Hg<sub>3</sub>Pb<sub>2</sub>S<sub>6</sub>Sn (P3m1, no. 156) by r²SCAN → average volume per atom 23.3 Å³ per atom
Hg<sub>5</sub>STe<sub>4</sub> (Imm2, no. 44), biaxially strained by +1% in the (010) plane by Stillinger-Weber (force field) → average volume per atom 32.0 Å³ per atom
Ag<sub>4</sub>Bi (C2/m, no. 12) by MS-PBEl → average volume per atom 19.6 Å³ per atom
Al2SnI6 (R3) by r2SCAN+D3(BJ) → average volume per atom 41.0 Å³ per atom
Ta8Hg (I4/mmm), +0.8% uniaxial strain along [110] by PET-MAD-S 1.6 (machine-learned potential) → average volume per atom 18.3 Å³ per atom
Co<sub>2</sub>Ga<sub>2</sub>IrMn<sub>2</sub>Pd (P-4m2, no. 115) by r²SCAN → average volume per atom 13.1 Å³ per atom
AuMgY<sub>2</sub> (Fm-3m, no. 225), biaxially strained by +1% in the (111) plane by PBEsol → average volume per atom 24.1 Å³ per atom
Al<sub>2</sub>C<sub>3</sub>Ti<sub>5</sub> (R-3m, no. 166) by HISS → average volume per atom 12.8 Å³ per atom